DFT results

With PBE0-D3(BJ)/SMD//B3LYP-D4 with no outer waters, we obtain for the ligand exchange reaction [Co(H<sub>2</sub>O)<sub>6</sub>]²⁺ + CH<sub>5</sub>N → [Co(CH<sub>5</sub>N)(H<sub>2</sub>O)<sub>5</sub>]²⁺ + H<sub>2</sub>O in water (ligand, in any protonation state: methylamine) (remark: the same calculation in ωB97M-V/SMD missed its lab check; the method's mean absolute error on like measurements is 8.8 log units) a log10 K<sub>assoc</sub> at T = 25 °C of 4.1.